Calculations on MoW3Se4S4 [Pm] with PBE+D3(BJ) yield a density of 8.109 g/cm³, a mean distance to the nearest neighbour of 2.446 Å, a lattice constant a of 5.558 Å, a lattice constant b of 3.213 Å, a lattice constant c of 12.52 Å and a β of the conventional cell of 90.90 °. Calculations on ZnAg3 [Imm2] with DFT (PBEsol) yield a density of 10.12 g/cm³, a mean distance to the nearest neighbour of 2.751 Å, a lattice constant a of 2.862 Å, a lattice constant b of 9.218 Å, a lattice constant c of 4.839 Å and a mean distance from Zn to its 12 nearest neighbours of 2.816 Å.